We ran r²SCAN+D4 on RhTe6Cl3 (space group R-3c) and found that its density-of-states mass of the electrons is 3.40 mₑ, its electrons' least distance to the next band, among the states near their edge is 0.00 eV, its electron mass in the lightest direction is 0.65 mₑ, its electron mass in the heaviest direction is 1.70 mₑ, its electrons' distance to the next band at their edge is 0.11 eV and its density-of-states mass of the holes is 1.13 mₑ.

When O5SbTl5 (space group Cmc21, No. 36) is calculated with r2SCAN meta-GGA, the density-of-states mass of the electrons is 0.95 mₑ, the electron mass in the lightest direction is 0.66 mₑ, the electron mass in the heaviest direction is 1.64 mₑ, the electrons' distance to the next band at their edge is 0.39 eV, the density-of-states mass of the holes is 3.00 mₑ and the hole mass in the lightest direction is 1.67 mₑ.

When Cu3Se2TaTe2 (space group Cmm2, No. 35) is calculated with r2SCAN meta-GGA, the density-of-states mass of the electrons is 1.434 mₑ, the electron mass in the lightest direction is 0.717 mₑ, the electron mass in the heaviest direction is 1.718 mₑ, the electrons' distance to the next band at their edge is 0.68 eV, the density-of-states mass of the holes is 0.556 mₑ and the hole mass in the lightest direction is 0.41 mₑ.

We ran r²SCAN+rVV10 on Br3GeLi (space group Pnma, No. 62) and found that its density-of-states mass of the electrons is 2.67 mₑ, its electron mass in the lightest direction is 0.71 mₑ, its electron mass in the heaviest direction is 2.00 mₑ, its electrons' distance to the next band at their edge is 0.06 eV, its density-of-states mass of the holes is 3.54 mₑ and its hole mass in the lightest direction is 1.58 mₑ.

We ran r²SCAN+D4 on GePtTe (space group Pca21, No. 29) and found that its density-of-states mass of the electrons is 0.78 mₑ, its electrons' least distance to the next band, among the states near their edge is 0.18 eV, its electron mass in the lightest direction is 0.38 mₑ, its electron mass in the heaviest direction is 0.78 mₑ, its electrons' distance to the next band at their edge is 0.44 eV and its density-of-states mass of the holes is 0.70 mₑ.

When Br2Cs2I2Pb (space group I4/mmm, No. 139) is calculated with r²SCAN+rVV10, the density-of-states mass of the electrons is 0.74 mₑ, the electron mass in the lightest direction is 0.23 mₑ, the electron mass in the heaviest direction is 3.27 mₑ, the electrons' distance to the next band at their edge is 0.11 eV, the density-of-states mass of the holes is 1.03 mₑ and the hole mass in the lightest direction is 0.26 mₑ.

When LiSeTl (space group P4/nmm, No. 129) is calculated with r²SCAN+rVV10, the density-of-states mass of the electrons is 0.73 mₑ, the electron mass in the lightest direction is 0.25 mₑ, the electron mass in the heaviest direction is 0.27 mₑ, the electrons' distance to the next band at their edge is 1.53 eV, the density-of-states mass of the holes is 0.80 mₑ and the hole mass in the lightest direction is 0.75 mₑ.

We ran r²SCAN+rVV10 on CaGeTe2 (space group R-3m) and found that its density-of-states mass of the electrons is 1.07 mₑ, its electron mass in the lightest direction is 0.27 mₑ, its electron mass in the heaviest direction is 0.83 mₑ, its electrons' distance to the next band at their edge is 0.00 eV, its density-of-states mass of the holes is 1.04 mₑ and its hole mass in the lightest direction is 0.75 mₑ.

We ran r²SCAN+rVV10 on TlSe-type InS2Tl and found that its density-of-states mass of the electrons is 0.42 mₑ, its electron mass in the lightest direction is 0.27 mₑ, its electron mass in the heaviest direction is 0.56 mₑ, its electrons' distance to the next band at their edge is 2.10 eV, its density-of-states mass of the holes is 0.69 mₑ and its hole mass in the lightest direction is 0.43 mₑ.

When ordered Ba0.25Ca0.75Te (space group P63/mmc, No. 194) is calculated with r²SCAN+rVV10, the density-of-states mass of the electrons is 1.18 mₑ, the electron mass in the lightest direction is 0.42 mₑ, the electron mass in the heaviest direction is 0.53 mₑ, the electrons' distance to the next band at their edge is 0.24 eV, the density-of-states mass of the holes is 0.55 mₑ and the hole mass in the lightest direction is 0.21 mₑ.

We ran r2SCAN meta-GGA on Al2O7Pb4 (space group P-3m1, No. 164) and found that its density-of-states mass of the electrons is 0.77 mₑ, its electron mass in the lightest direction is 0.47 mₑ, its electron mass in the heaviest direction is 0.53 mₑ, its electrons' distance to the next band at their edge is 1.79 eV, its density-of-states mass of the holes is 2.15 mₑ and its hole mass in the lightest direction is 0.46 mₑ.

When AsNaSn (space group Pca21, No. 29) is calculated with r2SCAN meta-GGA, the density-of-states mass of the electrons is 1.11 mₑ, the electron mass in the lightest direction is 0.23 mₑ, the electron mass in the heaviest direction is 0.97 mₑ, the electrons' distance to the next band at their edge is 0.15 eV, the density-of-states mass of the holes is 1.48 mₑ and the hole mass in the lightest direction is 0.69 mₑ.

When HgBr (space group I4/mmm) is calculated with r²SCAN+D4, the density-of-states mass of the electrons is 0.83 mₑ, the electrons' least distance to the next band, among the states near their edge is 4.02 eV, the electron mass in the lightest direction is 0.17 mₑ, the electron mass in the heaviest direction is 0.94 mₑ, the electrons' distance to the next band at their edge is 4.73 eV and the density-of-states mass of the holes is 4.41 mₑ.

We ran r2SCAN meta-GGA on BaMnP2Zn (space group I-4m2, No. 119) and found that its density-of-states mass of the electrons is 0.86 mₑ, its electron mass in the lightest direction is 0.39 mₑ, its electron mass in the heaviest direction is 1.56 mₑ, its electrons' distance to the next band at their edge is 0.22 eV, its density-of-states mass of the holes is 0.52 mₑ and its hole mass in the lightest direction is 0.28 mₑ.

When ordered Ba0.5Sr0.5O (space group R-3m, No. 166) is calculated with r2SCAN meta-GGA, the density-of-states mass of the electrons is 1.222 mₑ, the electron mass in the lightest direction is 0.512 mₑ, the electron mass in the heaviest direction is 0.558 mₑ, the electrons' distance to the next band at their edge is 3.40 eV, the density-of-states mass of the holes is 6.764 mₑ and the hole mass in the lightest direction is 1.899 mₑ.

When TeI2 (space group C2/m) is calculated with r²SCAN+rVV10, the density-of-states mass of the electrons is 0.98 mₑ, the electron mass in the lightest direction is 0.19 mₑ, the electron mass in the heaviest direction is 4.00 mₑ, the electrons' distance to the next band at their edge is 0.59 eV, the density-of-states mass of the holes is 1.20 mₑ and the hole mass in the lightest direction is 0.55 mₑ.